First-principles data

MgZr₃N in Pm-3m was studied in vdW-DF-cx, where its lowest Γ-point phonon frequency excluding acoustic modes (imaginary reported as negative) equals 174.3 cm^-1.
InBr in Cmcm (-1.5% biaxial strain in the (010) plane) was studied in DFT (PBEsol), where its lowest Γ-point phonon frequency excluding acoustic modes (imaginary reported as negative) equals 24.80 cm^-1.
Within hybrid DFT (HSE06), Sc₄Pd₃ in R-3m is found to have a lowest Γ-point phonon frequency excluding acoustic modes (imaginary reported as negative) of 84.68 cm^-1.
V₃Co₂Pt in P4/mmm was studied in MACE-MPA-0 (machine-learned potential), where its lowest Γ-point phonon frequency excluding acoustic modes (imaginary reported as negative) equals 71.81 cm^-1.
Within PET-OMAD-S (machine-learned potential), Cu₃PSSe₃ in Cm is found to have a lowest Γ-point phonon frequency excluding acoustic modes (imaginary reported as negative) of 59.04 cm^-1.
Within hybrid DFT (HSE06), CaAgSn₂ in P4/nmm is found to have a lowest Γ-point phonon frequency excluding acoustic modes (imaginary reported as negative) of 15.87 cm^-1.
Within DFT (PBEsol), BaLa₂Co in R-3m is found to have a lowest Γ-point phonon frequency excluding acoustic modes (imaginary reported as negative) of 24.88 cm^-1.
Within MACE-MPA-0 (machine-learned potential), Ir₃AgCu₂ in P3m1 is found to have a lowest Γ-point phonon frequency excluding acoustic modes (imaginary reported as negative) of 34.76 cm^-1.
Mn₈Ge in I4/mmm was studied in hybrid DFT (HSE06), where its lowest Γ-point phonon frequency excluding acoustic modes (imaginary reported as negative) equals 99.53 cm^-1.
C₁₀H₈Cl₂F₂N₂Pt in P-1 was studied in PET-OMAD-S+D3(BJ) (machine-learned potential), where its lowest Γ-point phonon frequency excluding acoustic modes (imaginary reported as negative) equals 64.04 cm^-1.
Within SevenNet-l3i5 (machine-learned potential), WMoCr2C2 in Pm is found to have a lowest Γ-point phonon frequency excluding acoustic modes (imaginary reported as negative) of 111.3 cm^-1.
LaWO4 in Cmmm was studied in DFT (PBEsol), where its lowest Γ-point phonon frequency excluding acoustic modes (imaginary reported as negative) equals -68.08 cm^-1.